Calculated properties

Within r²SCAN+rVV10, Fm-3m NdSe(100) on P6422 TaSi2(0001) is found to have a W_sep of 2.18 J m⁻², a shortest film–substrate distance of 2.79 Å and a Φ(NdSe) − Φ(TaSi2) of -1.68 eV.
Within r²SCAN+rVV10, P6_3/mmc Mg (0001)/P2_1/c La2SiO5 (010), lattice match 2 is found to have a shortest film–substrate distance of 2.02 Å and an interface dipole potential of 1.58 eV.